Simulation summary

rocksalt hafnium monoboride, spin polarisation off; r²SCAN; density: 11.18 g/cc; atomisation energy per atom: 6.78 eV per atom; DOS(E_F): 0.512 per eV per atom; vs expt.: HfB (cubic, Fm-3m): density 12.8 g/cm³
Sc4AsSe3 [Pmmm]; r2SCAN+rVV10; density: 5.05 g/cc; atomisation energy per atom: 5.32 eV per atom; DOS(E_F): 0.545 per eV per atom
alpha-bismuth telluride; r2SCAN+rVV10; density: 7.59 g/cc; decomposition energy (negative if stable): -64 meV per atom; atomisation energy per atom: 2.79 eV per atom; vs expt.: density 7.7 g/cm³ (rhombohedral, 293 K), cohesive energy 2.34 eV per atom (heats of formation)
Cu2AlSe2S [P-3m1, no. 164], spin polarisation off; HSE; density: 4.66 g/cc
CaLaCu4 [Immm, no. 71]; r²SCAN; density: 5.98 g/cc; decomposition energy (negative if stable): 16 meV per atom; atomisation energy per atom: 3.74 eV per atom; DOS(E_F): 0.60 per eV per atom
U8PtSb8Te7 [I4mm, no. 107]; r2SCAN+rVV10; density: 9.71 g/cc; decomposition energy (negative if stable): 82 meV per atom; atomisation energy per atom: 4.76 eV per atom; DOS(E_F): 0.64 per eV per atom
Cu3VSe3S [R3m]; r²SCAN; density: 5.02 g/cc; decomposition energy (negative if stable): -1 meV per atom; atomisation energy per atom: 3.97 eV per atom
RbMn4Se8 [R-3m]; r2SCAN+U; density: 3.92 g/cc; decomposition energy (negative if stable): 107 meV per atom; DOS(E_F): 0.49 per eV per atom
SiTe2 [Fdd2]; r2SCAN+rVV10; density: 4.43 g/cc; decomposition energy (negative if stable): 24 meV per atom; atomisation energy per atom: 3.33 eV per atom; vs expt.: SiTe2 (phase not stated): density 4.39 g/cm³
ZrNiGe2 [P4/nmm]; GGA-PBEsol; density: 7.77 g/cc; decomposition energy (negative if stable): 32 meV per atom; DOS(E_F): 0.61 per eV per atom
Mn3Fe2Ge3 [P63/mcm, no. 193]; r²SCAN; density: 7.49 g/cc; decomposition energy (negative if stable): 15 meV per atom; atomisation energy per atom: 3.97 eV per atom; DOS(E_F): 0.44 per eV per atom
La6CoSn2 [Amm2, no. 38]; r²SCAN; density: 6.65 g/cc; decomposition energy (negative if stable): 42 meV per atom; atomisation energy per atom: 4.36 eV per atom; DOS(E_F): 0.85 per eV per atom
BiPd2Te2 [P63/mmc, no. 194]; r2SCAN+rVV10; density: 9.44 g/cc; decomposition energy (negative if stable): 30 meV per atom; atomisation energy per atom: 3.63 eV per atom; DOS(E_F): 0.48 per eV per atom
DyHI2 [P63/mmc]; r2SCAN+rVV10; density: 6.54 g/cc; decomposition energy (negative if stable): -65 meV per atom
Ba2BeN2 [I4/mmm, no. 139]; r²SCAN; density: 5.06 g/cc; decomposition energy (negative if stable): 23 meV per atom; atomisation energy per atom: 4.35 eV per atom
BaIrIn4 [Pmma, no. 51]; r²SCAN; density: 8.51 g/cc; decomposition energy (negative if stable): 2 meV per atom; atomisation energy per atom: 3.61 eV per atom; DOS(E_F): 0.29 per eV per atom
Zr3CTe [Cmcm]; r²SCAN; density: 7.28 g/cc; decomposition energy (negative if stable): -20 meV per atom; atomisation energy per atom: 6.29 eV per atom; DOS(E_F): 0.29 per eV per atom
Y2Ge2O7 [P41212]; r²SCAN; density: 5.00 g/cc; decomposition energy (negative if stable): 17 meV per atom; atomisation energy per atom: 6.07 eV per atom
CrTiNbO6 [P42nm, no. 102]; r2SCAN+U; density: 4.97 g/cc; decomposition energy (negative if stable): 7 meV per atom
VFe [Fd-3m], no spin; r²SCAN; density: 7.77 g/cc; atomisation energy per atom: 4.38 eV per atom; DOS(E_F): 2.363 per eV per atom
Li2Ni3Sb2 [R3m, no. 160]; r2SCAN+rVV10; density: 7.15 g/cc; decomposition energy (negative if stable): 26 meV per atom; atomisation energy per atom: 3.72 eV per atom; DOS(E_F): 0.52 per eV per atom
Ba24Sr11TiO36 [P1, no. 1]; r²SCAN; density: 5.70 g/cc; decomposition energy (negative if stable): 51 meV per atom; atomisation energy per atom: 5.23 eV per atom; DOS(E_F): 0.09 per eV per atom
ZrMoO4 [I41/amd, no. 141]; r2SCAN+rVV10; density: 6.68 g/cc; decomposition energy (negative if stable): 115 meV per atom; atomisation energy per atom: 6.76 eV per atom
Cu2SnTeS2 [Cmc21, no. 36]; r²SCAN; density: 5.37 g/cc; decomposition energy (negative if stable): 53 meV per atom; atomisation energy per atom: 3.51 eV per atom
Bi2Sn2S5 [P-3m1, no. 164]; r2SCAN+rVV10; density: 5.94 g/cc; decomposition energy (negative if stable): 58 meV per atom; atomisation energy per atom: 3.47 eV per atom
Ni2Rh13 [P-1]; r²SCAN; density: 11.71 g/cc; decomposition energy (negative if stable): 156 meV per atom; atomisation energy per atom: 5.18 eV per atom; DOS(E_F): 1.52 per eV per atom
Y2Si3 [Imm2, no. 44]; r²SCAN; density: 4.05 g/cc; decomposition energy (negative if stable): 88 meV per atom; atomisation energy per atom: 5.12 eV per atom; DOS(E_F): 0.26 per eV per atom
AgCu7P8N16 [I-4, no. 82]; GGA-PBEsol; density: 5.51 g/cc; decomposition energy (negative if stable): 38 meV per atom
W11Al4 [P-1, no. 2]; r²SCAN; density: 15.15 g/cc; decomposition energy (negative if stable): 76 meV per atom; atomisation energy per atom: 6.81 eV per atom; DOS(E_F): 0.50 per eV per atom
AlGeP [P3m1, no. 156]; r²SCAN; density: 3.38 g/cc; decomposition energy (negative if stable): 63 meV per atom; atomisation energy per atom: 4.06 eV per atom
DyRhBi [P-62m]; r2SCAN+rVV10; density: 12.08 g/cc; decomposition energy (negative if stable): -43 meV per atom; DOS(E_F): 0.49 per eV per atom
Mn5Al2Ge [I4/mmm, no. 139]; r²SCAN; density: 6.06 g/cc; decomposition energy (negative if stable): 13 meV per atom; atomisation energy per atom: 3.63 eV per atom; DOS(E_F): 0.55 per eV per atom